Computed values

PET-OMAD-S (machine-learned potential) run on Cu2ZrBi2 (No. 164) finished: mean atomic volume = 22.6 Å^3/atom
PBEsol run on Sn3CGe2 (No. 119) finished: density of states within about 0.2 eV of the Fermi energy = 0.167 states/eV per atom, Voigt–Reuss–Hill shear modulus = 33.51 GPa, VRH Young's modulus = 86.26 GPa, stiffness matrix element C11 = 111.6 GPa, stiffness matrix element C12 = 42.68 GPa, stiffness matrix element C13 = 49.40 GPa